Computed values

Task: estimate the PBEsol result for Hf2 Rh4 Sc1 Zn1(10-10) surface (space group R-3m, no. 166) (d_slab = 5.2 Å) (remark: doubtful).
Answer: DOS within ~0.2 eV of EF 0.596 states/eV per atom

As measured, Pu1 Zn2 (Fd-3m) has a = 7.76 Å (Cu2Mg type, Pu-rich limit) and a density of 10.54 g/cm³ (Cu2Mg type, from X-ray cell).
Task: estimate the PBEsol result for Pu1 Zn2 (space group Fd-3m, no. 227).
Answer: a 7.530 Å, theoretical density 11.66 g/cc, avg. NN distance rNN 2.816 Å and average bond length from Zn to its 6 closest atoms 2.662 Å